crystal; case; functional; remark; result
T-phase (P42/nmc) HfO2 (001) film with 6 layers of metal ions and vacuum on both sides; atomic oxygen chemisorbed as peroxide, 2 per side in each 25 Å² surface cell, axes of the 3.6 × 3.6 × 5.2 Å cell; HSE06 on r²SCAN+rVV10 geometries; "not checked against measurements; it may have no barrier to the lower form; only metastable; the k-mesh can miss a band edge"; "E_vac − E_CBM(bulk) at the surface with the higher vacuum level 4.00 eV; E_vac − E_CBM(bulk) at the face with the lower vacuum level 2.36 eV"
gas-phase dipolar dissociation e⁻ + Si2H5 → SiH2⁻ + SiH3⁺ + e⁻; -; CCSD(T)//ωB97X-D3(BJ); not checked against measurements; E_th (thermochemical, 0 K) 9.41 eV
Ce-alloyed polar Pca2₁ ZrO2 with Ce on 6.25% of cation sites; coherently strained (001) film, -3% biaxial, disorder represented by one Zr30Ce2O64 quasirandom cell, single ferroelectric domain, 1-axis long, 3-axis parallel to the fluorite-referenced polarization; DFT (r2SCAN); not checked against measurements; "elastic constant C11 445 GPa; elastic constant C22 386 GPa; elastic constant C33 417 GPa; elastic constant C23 160 GPa; elastic constant C13 145 GPa; elastic constant C12 209 GPa"
single Sb atom on free-standing graphene with an N-doped divacancy (4 rim C atoms replaced by N); -; HSE06+rVV10 on r²SCAN+rVV10 geometries; not checked against measurements; cross-layer diffusion barrier starting at the landing site 3.53 eV
gas-phase reaction CrI → Cr + I; -; a collision-limit estimate on ωB97M(2)//PBE0-D3(BJ); not checked against measurements; "log₁₀ of the upper-bound high-pressure-limit rate coefficient in s⁻¹ at 200 °C -15.0; log₁₀ of the upper-bound high-pressure-limit rate coefficient in s⁻¹ at 300 °C -9.9; log₁₀ of the upper-bound high-pressure-limit rate coefficient in s⁻¹ at 400 °C -6.4"
(0001) face of beta-Si3N4 carrying 6.0 NH2 and 6.0 NH groups per square nanometer; etch step (*N)2(*NH)SiH + HF(g) + H2O(g) → (*N)2(*NH)SiF + H2(g) + H2O(g) (HF replacing H, with H2O as the proton's relay), simulation box with 1.50 nm² in-plane area; r²SCAN+rVV10; -; "Si-F distance at the transition state (a bond that the reaction forms) 2.11 Å; O-H distance at the transition state (a bond that the reaction forms) 1.06 Å; H-H distance at the transition state (a bond that the reaction forms) 0.89 Å; scissile F–H bond length in the transition structure 1.37 Å; scissile O–H bond length in the transition structure 1.37 Å; scissile Si–H bond length in the transition structure 1.64 Å"
gallium nitride; B_Ga–V_N pair, charge +3, atom: B with 3 N at 1.52 to 1.53 Å, part of the defect; r²SCAN ΔSCF; such values missed their lab check, which had only other elements; "B 1s core-level binding energy shift relative to substitutional B on the Ga site in charge state 0 0.92 eV; B 1s initial-state CLS vs. B_Ga (q = 0) 0.88 eV; B 1s XPS shift due to final-state effects (referenced to boron substituting for gallium in the 0 charge state) 0.04 eV"
addition MoO2Br2(g) + BCl3(g) → MoO(BCl2O)Br2Cl(g); -; r²SCAN-D4//ωB97X-D3(BJ); not checked against measurements; ΔH_rxn at 298 K -50.0 kJ mol⁻¹